DFT results

crystal & space group & functional & result \\
\hline
RbMg$_{4}$Sb$_{3}$ & #123 & r2SCAN+rVV10 & mean force-constant self-term for Rb 14 N/m; mean force-constant self-term for Mg 69 N/m; mean force-constant self-term for Sb 91 N/m \\
Cd(CH$_{4}$N$_{2}$S)$_{2}$(SCN)$_{2}$·2H$_{2}$O & #2 & r2SCAN+rVV10 & mean force-constant self-term for Cd 86 N/m; mean force-constant self-term for C 775 N/m; mean force-constant self-term for O 533 N/m; mean force-constant self-term for N 787 N/m; mean force-constant self-term for H 265 N/m; mean force-constant self-term for S 216 N/m \\
Nd2MoO4(SeO3)2 & P-1 & DFT (r2SCAN) & mean force-constant self-term for Nd 196 N/m; mean force-constant self-term for Mo 949 N/m; mean force-constant self-term for Se 530 N/m; mean force-constant self-term for O 230 N/m \\
TaW7 & Im-3m & DFT (r2SCAN) & mean force-constant self-term for Ta 329 N/m; mean force-constant self-term for W 305 N/m \\
antiperovskite Co$_{3}$CuN & - & DFT (r2SCAN) & mean force-constant self-term for Co 194 N/m; mean force-constant self-term for Cu 89 N/m; mean force-constant self-term for N 348 N/m \\
Zr$_{2}$Al$_{4}$C$_{5}$ & #166 & DFT (r2SCAN) & mean force-constant self-term for Zr 246 N/m; mean force-constant self-term for Al 247 N/m; mean force-constant self-term for C 256 N/m \\
Mn$_{5}$GaSe$_{8}$ & #216 & DFT (r2SCAN) & mean force-constant self-term for Mn 101 N/m; mean force-constant self-term for Ga 108 N/m; mean force-constant self-term for Se 95 N/m \\
Ca3Mn2O7 & Cmc21 & r2SCAN+U & mean force-constant self-term for Ca 130 N/m; mean force-constant self-term for Mn 428 N/m; mean force-constant self-term for O 195 N/m \\
Sr$_{2}$TiO$_{4}$ & #14 & DFT (r2SCAN) & mean force-constant self-term for Sr 114 N/m; mean force-constant self-term for Ti 608 N/m; mean force-constant self-term for O 183 N/m \\
SrCa$_{2}$Bi$_{2}$ & #164 & r2SCAN+rVV10 & mean force-constant self-term for Sr 45 N/m; mean force-constant self-term for Ca 65 N/m; mean force-constant self-term for Bi 71 N/m \\
MnTiTeO$_{6}$ & #163 & r2SCAN+U & mean force-constant self-term for Mn 92 N/m; mean force-constant self-term for Ti 348 N/m; mean force-constant self-term for Te 735 N/m; mean force-constant self-term for O 230 N/m \\
LiIn(CN$_{2}$)$_{2}$ & #60 & DFT (r2SCAN) & mean force-constant self-term for Li 27 N/m; mean force-constant self-term for In 224 N/m; mean force-constant self-term for C 886 N/m; mean force-constant self-term for N 509 N/m \\
AuSn & #11 & DFT (r2SCAN) & mean force-constant self-term for Au 63 N/m; mean force-constant self-term for Sn 67 N/m \\
LiUO$_{2}$(AsO$_{4}$)·4H$_{2}$O & #85 & r2SCAN+rVV10 & mean force-constant self-term for Li 80 N/m; mean force-constant self-term for U 772 N/m; mean force-constant self-term for H 264 N/m; mean force-constant self-term for As 792 N/m; mean force-constant self-term for O 375 N/m \\
SrAg$_{2}$O$_{4}$ & #88 & DFT (r2SCAN) & mean force-constant self-term for Ag 389 N/m; mean force-constant self-term for Sr 106 N/m; mean force-constant self-term for O 189 N/m \\
Ag$_{3}$Bi$_{3}$SnS$_{8}$ & #166 & DFT (r2SCAN) & mean force-constant self-term for Ag 31 N/m; mean force-constant self-term for Bi 89 N/m; mean force-constant self-term for Sn 152 N/m; mean force-constant self-term for S 78 N/m \\